Simulation summary

## MgGa₂S₄ (magnesium thiogallate) in R-3m, No. 166, temperature: 300, carriers: electrons, doping: 19
AMSET in r2SCAN results
μn at room temperature from AMSET: 177 cm²/Vs
S (AMSET, ne = 10¹⁹ cm⁻³, T = 300 K): -137 μV K⁻¹
maximum n-type power factor at room temperature (AMSET): 4.8 μW/(cm K²)

## Rh2TeO6 in P42/mnm
r2SCAN+U results
net magnetization: 0.00 μB per atom

## La₂GdSi₂(210) slab in P4/mbm, No. 127
DFT (r2SCAN) results
surface energy: 1.14 J/m^2

## Cu₂ZnSiSe₂S₂ in C2, No. 5
DFT (r2SCAN) results
heat of formation: -0.58 eV/atom